Calculated properties

ferberite (FeWO4) (P2/c) (+2.25% biaxial strain in (001), no Poisson relaxation) was studied in LDA+U, where its net moment equals 0.67 μB/atom.

Within HSE06, Ag1 Li1 Na1 Ta1 Te4 (P222) is found to have a calculated smallest direct gap of 2.300 eV.